DFT results

Formula & Symmetry & System & Method & Remark & First (lowest) phonon-scattering resonance frequency, from phase shifts, whether sharp or broad [THz] \\
\hline
ZnInGaO4 & R3m & W on Zn's site, ordered model, charge +4 & r2SCAN + T-matrix & not checked against measurements; the defect's scattering is probably a little low; a charged defect's resonance can depend on the cell's size; the real, disordered material conducts heat much less well & 2.2 \\
zinc blende silicon carbide & - & In incorporated on the C sublattice, charge +1, 2 unpaired electrons & PBEsol (partly with r2SCAN force constants) + T-matrix & not checked against measurements; the defect's scattering is probably a little low; a charged defect's resonance can depend on the cell's size; leaves out scattering by the defect's spin or reorientation; rough, as its electronic state depends on the k-points & 2.6 \\
MgO (magnesium oxide) & Fm3̄m & C incorporated on the Mg sublattice, charge -2, 2 unpaired electrons, C relaxed off the site, like an interstitial beside a vacancy & HSE06 (partly with r2SCAN force constants) + T-matrix & not checked against measurements; the defect's scattering is probably a little low; a charged defect's resonance can depend on the cell's size; leaves out scattering by the defect's spin or reorientation & 3.4 \\
c-silicon & - & Br on a lattice site, charge +2, 1 unpaired electron & HSE06 (partly with r2SCAN force constants) + T-matrix & not checked against measurements; leaves out scattering by the defect's spin or reorientation; from a small supercell, whose images affect the defect strongly; rough, as an atom is too loosely held to be harmonic & 1.8 \\
bixbyite indium oxide & - & Na incorporated on the In sublattice, C2-symmetric In site, charge -2 & PBEsol (partly with r2SCAN force constants) + T-matrix & not checked against measurements; the defect's scattering is probably a little low; a charged defect's resonance can depend on the cell's size; the change in the bonds probably reaches beyond the atoms calculated & 4.6 \\
monoclinic gallium oxide & - & As incorporated on the O sublattice, threefold (two tetrahedral Ga neighbors) O site, charge +1 & PBEsol (partly with r2SCAN force constants) + T-matrix & not checked against measurements; the defect's scattering is probably a little low; a charged defect's resonance can depend on the cell's size & 1.8 \\
w-aluminum nitride & - & Sc incorporated on the Al sublattice, neutral & r2SCAN + T-matrix & not checked against measurements & 5.5 \\
zinc blende ZnSe & - & Sb incorporated on the Zn sublattice, charge +1 & r2SCAN + T-matrix & not checked against measurements; the defect's scattering is probably a little low; a charged defect's resonance can depend on the cell's size & 1.1 \\
β-silicon nitride & P6₃/m & nitrogen vacancies, 6h N site, charge +1 & r2SCAN + T-matrix & not checked against measurements; the defect's scattering is probably a little low; a charged defect's resonance can depend on the cell's size; this method makes the pure crystal's conductivity far too high; a lower structure may have been missed; this charge state may not be the stable one & 4.4 \\
C & Fd-3m & interstitial Na, charge -1 & HSE06 (partly with r2SCAN force constants) + T-matrix & not checked against measurements; from a small supercell, whose images affect the defect strongly & 8.9 \\
zinc-blende InAs & F-43m & H on As's site, neutral, H relaxed off the site, like an interstitial beside a vacancy & HSE06 (partly with r2SCAN force constants) + T-matrix & not checked against measurements; from a small supercell, whose images affect the defect strongly & 1.2 \\
monoclinic hafnium oxide & P2₁/c & Mg interstitial defect, charge +2 & r2SCAN + T-matrix & not checked against measurements; the defect's scattering is probably a little low; a charged defect's resonance can depend on the cell's size; the host's anharmonic force constants fit less well than usual & 2.6 \\
wurtzite zinc oxide & - & Ag incorporated on the Zn sublattice, charge -1 & PBEsol (partly with r2SCAN force constants) + T-matrix & not checked against measurements; the defect's scattering is probably a little low; a charged defect's resonance can depend on the cell's size; rough, as an atom is too loosely held to be harmonic & 0.93 \\
BN (boron nitride) & F4̄3m & H interstitial defect, neutral, 1 unpaired electron & r2SCAN + T-matrix & not checked against measurements; leaves out scattering by the defect's spin or reorientation & 13 \\